Simulation summary

Crystal  Symmetry  Method  Result
SrMg2Zn2Ga2  R-3m, rhombohedral  r2SCAN+SOC  near-Fermi-level density of states (DOS, window half-width ≈ 0.2 eV) 0.248 states/eV per atom
NaBaAgSnS4  I-4, tetragonal  HISS  calculated Eg 2.75 eV